[HSE06@PBE] ordered Sn₀.₅Si₀.₅O₂ (space group #18): calculated band gap = 4.3 eV
[rev-vdW-DF2] NiPS3 (space group C2/m), +1.8% shear strain between [010] and [001]: calculated band gap = 0.4 eV [experiment: unstrained NiPS3 (monoclinic, C2/m): optical gap 1.6 eV]
[PBE0@PBE] PbSi₂N₄ (space group #6): calculated band gap = 2.6 eV
[DFT (PBEsol)] indium gallium aluminum arsenide In₃Ga₂AlAs₆ (space group #115) (remark: doubtful: the gap is so narrow that the bands may be crossed or inverted): calculated band gap = 0.1 eV
[DFT (PBEsol)] niobium oxide NbO₂ (space group #12), +1.2% biaxial strain in the (100) plane: calculated band gap = 0.0 eV [experiment: unstrained NbO2 (I41/a): band gap 0.88 eV]
[HSE06@PBE] ordered Cd₀.₅Zn₀.₅S (space group #160): calculated band gap = 2.4 eV
[HSE06@PBE] barium lanthanum tantalum oxide Ba₂LaTaO₆ (space group #148), +4.5% biaxial strain in the (0001) plane, other dimensions held: calculated band gap = 4.9 eV
[DFT-LDA] Tl₂SbBi (space group #115): calculated band gap = 0.0 eV